compound	symmetry	theory	B0 [GPa]
Ba₂CdSb₂	Ibam	PET-OMat-S (machine-learned potential)	30
RuRhAl₂	P4/mmm	SG4	217
Mg₄La₄ZnCd₃In₄	P4̄3m	PET-MAD-S 1.6 (machine-learned potential)	56
CuNiAl₄Ru₄	P4/m	PET-OMat-S (machine-learned potential)	184
Ti2CoNiSi2	Pmc21	PBEsol	193
CoCu	R3̄m	PBEsol	202
V3CrRu4	Im-3m	SevenNet-l3i5 (machine-learned potential)	246
RbLi2AcBi2	C2/m	HSE06	23